First-principles data

compound & space group & method & bulk modulus B$_{0}$ [GPa] \\
\hline
NbIn$_{4}$S$_{2}$ & P$\bar{3}$m1 & r²SCAN+rVV10 & 49 \\
LiSnB6 & Cmce & r²SCAN+rVV10 & 139 \\
Pb$_{2}$Mn$_{2}$Si$_{2}$O$_{9}$ & Pca2$_{1}$ & r²SCAN+U & 81 \\
ordered In$_{0.75}$Ga$_{0.25}$Se$_{0.125}$S$_{0.875}$ & R3m & r²SCAN+rVV10 & 31 \\
KMgAsO$_{4}$ & P6$_{3}$ & r2SCAN & 38 \\
GaSi$_{4}$As & P6$_{3}$mc & r²SCAN+rVV10 & 89 \\
Zn$_{3}$SiAs$_{2}$Se$_{2}$ & P$\bar{4}$m2 & r2SCAN & 71 \\
AgMg$_{2}$AlTe$_{4}$ & I$\bar{4}$ & r²SCAN+rVV10 & 44 \\